{"compound": "VIr2", "space_group": "I41/amd", "system": "(001) surface, 17.3 Å film", "method": "PBEsol+DMFT", "highest long-lived on-site d-electron moment in the paramagnetic (PM) phase [Bohr magnetons]": 0.511, "max. instantaneous d moment [Bohr magnetons]": 1.933, "quasiparticle mass enhancement 1/Z": 1.259}
{"compound": "Al₂Ni₂Co", "system": "(001)-oriented film, roughly 7 angstroms thick, using the ordered phase's crystallographic axes, outermost nickel atoms replaced by copper", "method": "PBEsol+DMFT", "highest long-lived on-site d-electron moment in the paramagnetic (PM) phase [Bohr magnetons]": 0.241, "max. instantaneous d moment [Bohr magnetons]": 1.322, "quasiparticle mass enhancement 1/Z": 1.358}
{"compound": "cubic GaCo₂Fe", "space_group": "Fm3̄m", "method": "PBEsol+DMFT", "highest long-lived on-site d-electron moment in the paramagnetic (PM) phase [Bohr magnetons]": 2.580, "max. instantaneous d moment [Bohr magnetons]": 2.786}
{"compound": "monoclinic PdBr₃", "space_group": "C2/m", "method": "PBEsol+DMFT", "highest long-lived on-site d-electron moment in the paramagnetic (PM) phase [Bohr magnetons]": 0.244, "max. instantaneous d moment [Bohr magnetons]": 1.018, "quasiparticle mass enhancement 1/Z": 1.226}
{"compound": "Mn2CuGe", "space_group": "P4/mmm", "system": "neutral Ge vacancy, 32-atom cell", "method": "PBEsol+DMFT", "highest long-lived on-site d-electron moment in the paramagnetic (PM) phase [Bohr magnetons]": 3.315, "max. instantaneous d moment [Bohr magnetons]": 3.513}
{"compound": "NbW3S8", "space_group": "R-3m", "method": "PBEsol+DMFT", "highest long-lived on-site d-electron moment in the paramagnetic (PM) phase [Bohr magnetons]": 0.054, "max. instantaneous d moment [Bohr magnetons]": 1.676, "quasiparticle mass enhancement 1/Z": 1.012}
{"compound": "tetragonal CoNb₄As", "space_group": "P4/mcc", "method": "PBEsol+DMFT", "highest long-lived on-site d-electron moment in the paramagnetic (PM) phase [Bohr magnetons]": 0.128, "max. instantaneous d moment [Bohr magnetons]": 1.746, "quasiparticle mass enhancement 1/Z": 1.152}
{"compound": "ZrCr₂S₄", "system": "(001)-oriented film, roughly 11 angstroms thick, using the ordered phase's crystallographic axes, outermost sulfur atoms replaced by tellurium", "method": "PBEsol+DMFT", "highest long-lived on-site d-electron moment in the paramagnetic (PM) phase [Bohr magnetons]": 2.608, "max. instantaneous d moment [Bohr magnetons]": 3.054}